DFT results

formula  space group  system  method  remark  result
wurtzite beryllium oxide  P63mc, #186  indium atom occupying a beryllium lattice site (In_Be), charge state -1  HSE06  from a small supercell, whose images affect the defect strongly  on-site force constant of In along the softest direction 17.2 eV/Å²; on-site force constant of In along the intermediate principal axis 18.1 eV/Å²; on-site spring constant k_max of indium in the direction of greatest stiffness 18.1 eV/Å²
amorphous In2O3  -  O atom (bonded to 3 In; to 4 In without the defect; 3.28 Å from the defect) at an O vacancy (charge 0; the missing O was bonded to 4 In; nearest metals In at 1.8 Å, In at 2.0 Å, In at 2.6 Å, In at 3.0 Å and In at 3.7 Å)  HSE06 on r2SCAN geometries  such values missed their lab check; a learned potential made the glass; it may ionize in a larger cell  ¹⁷O quadrupolar coupling constant C_Q 4.24 MHz
YAl3N4  Cm, #8  nickel atom occupying an yttrium lattice site (Ni_Y), ordered alloy, under the most favorable growth conditions for the defect, Δμ_Ni = 0 eV and Δμ_Y = -2.89 eV relative to the elemental phases  r2SCAN with HSE06 band edges  the host itself is unstable; the chemical potentials are unsure; an unsure finite-size correction; not checked against measurements  E_f(q = +4, EF = E_VBM) -1.13 eV
the gas-phase reaction [AlH2I]2 → 2 AlH2I  -  -  a collision-limit estimate on PBE0-D3(BJ)  not checked against measurements  maximum possible log10 k∞ at 200 °C, k∞ in s⁻¹ 3.6; maximum possible log10 k∞ at 300 °C, k∞ in s⁻¹ 6.2; maximum possible log10 k∞ at 400 °C, k∞ in s⁻¹ 8.0
cyclic C(CHCH3)CHCHCHCH adsorbed on the Ru(0001) surface  -  -  rev-vdW-DF2  this method missed its lab check  binding energy to the surface (negative if bound) -3.75 eV; formation energy (reference species: CH4(g), H2(g)) 4.52 eV
(0001) surface of β-Si3N4 bearing 6.0 NH2 and 6.0 NH per square nanometer  -  band of the antisymmetric deformation of CH3 bonded to Si (4 modes per cell) at the reacting site after the step N-H* + SiMe3Cl → N-SiMe2Cl* + CH4, 1.5 nm² surface cell  r2SCAN+rVV10  such values missed their lab check in r2SCAN+rVV10; the product may have lower forms  intensity-weighted harmonic frequency ΣI_iω_i/ΣI_i 1444 cm-1; ω_harm (D in place of H) 1042 cm-1
gas-phase reaction PH2(iBu) → PH2 + iBu  -  -  ωB97M(2)//PBE0-D3(BJ)  -  bond dissociation enthalpy, ΔH_298 299.1 kJ/mol
H_i in low-density a-InGaZnO4 (ρ = 4.75 g/cm³)  -  q = -1, H–Ga = 1.57 Å, H–In = 2.28 Å, nearest O at 2.45 Å from H  r²SCAN  a learned potential made the glass; this method's wavenumbers just missed their lab check  largest harmonic wavenumber of the hydrogen vibrations 1896 cm-1; Bader charge on H -0.42 e
amorphous oxide with a metal composition of In:Ga:Zn = 4:2:3  -  In atom (bonded to 6 O; 3.90 Å from the defect) at interstitial H (charge -1; as H on metal; nearest metals Zn at 1.6 Å, Zn at 2.0 Å, Ga at 2.5 Å, In at 3.2 Å and In at 3.2 Å)  r²SCAN  not checked against measurements; a learned potential made the glass; usually not the lowest form at this charge; without the cell's charged background, about 0.2 eV higher per unit of positive charge; with the core hole its sign may differ  initial-state chemical shift of the In 1s binding energy from its mean in the defect-free film 0.14 eV; initial-state chemical shift of the In 1s XPS binding energy from the same atom's defect-free value -0.12 eV
chlorinated monoclinic HfO2(-111), with 2.3 terminal Cl and 6.9 bridging Cl per nm²  -  HfCl4 adsorbed, 1.31 nm² cell, gas at 10 Pa  transition-state theory on ωB97M-V//r2SCAN+rVV10  not checked against measurements; includes the strain of a crowded layer  lg θeq for molecular adsorption at 250 °C, with no reactions considered -7.2
the gas-phase reaction TiCl3 → TiCl2 + Cl  -  -  ωB97M(2)//PBE0-D3(BJ)  -  bond dissociation enthalpy, ΔH_298 433.6 kJ/mol
amorphous SiO2 with 4.1 OH/nm²  -  AlCl3 adsorbed on a full inhibitor layer of (dimethylamino)trimethylsilane (bound by SiMe3(NMe2) + H* → SiC3H9* + C2H7N; 2.8 per nm²), less one molecule per cell,, surface cell area 1.45 nm²  r2SCAN+rVV10  one patch of a glass that a learned potential made; the slab has a lower form  nearest-neighbour distance from the molecule's Al to surface O 1.88 Å; vertical position of the precursor's Al atom relative to the topmost non-hydrogen atom of the unperturbed layer, positive above -0.4 Å; net Bader charge on the adsorbed molecule 0.00 e
the gas-phase dissociative ionization e⁻ + InEtCl → InCl + C2H5⁺ + 2 e⁻  -  -  PBE0-D3(BJ)//ωB97X-D3(BJ)  not checked against measurements  thermochemical onset at 0 K 8.63 eV
reaction hfac* → CHC(CF3)O* + CF3CO* on Rh(211)  -  hfac: hexafluoroacetylacetonate  rev-vdW-DF2  -  C···C distance in the TS, breaking bond 1.90 Å; modulus of the imaginary harmonic frequency of the transition structure on a rigid slab 390 cm-1; net Bader charge of the adsorbate at the transition state -0.95 e; ΔZPE‡ (forward) -0.07 eV
H interstitial in amorphous In-Zn-O (In:Zn = 1:1)  -  N = 162 atoms, sample 5  HSE06 + transition-state theory with r2SCAN prefactors  a learned potential made the glass; the activation energy is too high, to judge by measurements  log₁₀ Dq (cm² s⁻¹), q = +1, at 100 °C -19.0; log₁₀ Dq (cm² s⁻¹), q = +1, at 200 °C -15.1; log₁₀ Dq (cm² s⁻¹), q = +1, at 300 °C -12.6; log₁₀ Dq (cm² s⁻¹), q = +1, at 400 °C -10.8
diamond (carbon)  -  substitutional molybdenum (Mo_C)  r2SCAN with HSE06 band edges  not converged with the cell's size  ZPL (h⁺ capture at q = -1) 4.11 eV; Franck-Condon shift dFC for capture of a hole by a center of charge -1 0.05 eV; spectral width of the emission at room temperature (h⁺ capture, initial q = -1) 0.12 eV